Simulation summary

Ac$_{2}$NiCoO$_{6}$ [P4/mmm] | r2SCAN+U | formation energy: -2.52 eV/atom
KHg(CN)$_{3}$ [Cmcm] | r2SCAN+rVV10 | density: 3.61 g/cm³ | energy above competing phases: 408 meV/atom | cohesive energy: 4.70 eV/atom
CsLi$_{3}$Cd$_{2}$Se$_{4}$ [Imm2] | HSE06 hybrid DFT | calculated least direct gap: 2.56 eV
USnTe$_{4}$ [Imm2] | r2SCAN+rVV10 (remark: the magnetic order is undecided) | largest atomic moment: 2.13 μB | magnetisation: 0.12 T | lead of parallel spins over the best other order: 0.0 meV per magnetic atom
LiFeP2O7 [C2] | PBEsol+U+V | d share of the valence-band top by PBEsol+U+V: 3 % | mean U by linear response: 6.55 eV | mean V to the ligands by linear response: 1.37 eV
NbV$_{3}$O$_{8}$ [Cm] | r2SCAN+U | volume: 12.2 Å³/atom
KBiZrS$_{4}$ [Pmma] | r2SCAN+rVV10 | volume: 28.6 Å³/atom
Fe$_{3}$Cl$_{8}$ [P2/m] | r2SCAN+rVV10 | formation energy: -1.12 eV/atom
Mn$_{4}$NCl$_{5}$ [C2/m] | r2SCAN+U+rVV10 | largest atomic moment: 4.26 μB | magnetisation: 0.00 T | lead of parallel spins over the best other order: -118 meV per magnetic atom
Li2CoI2Cl2 [Cmmm] | r2SCAN+rVV10 | largest atomic moment: 2.53 μB | magnetisation: 0.00 T | lead of parallel spins over the best other order: -11 meV per magnetic atom
LaI3 [Cmcm] | HSE06 hybrid DFT | calculated least direct gap: 3.01 eV
V$_{3}$GaB$_{4}$ [P$\bar{6}$m2] | DFT (PBE) | volume: 9.7 Å³/atom